{"formula": "trigonal TaMo₅", "sg": "#164", "case": "(112̄0) surface, d_slab = 4.5 Å", "xc": "r2SCAN+SOC", "computed Eg [eV]": 0.00}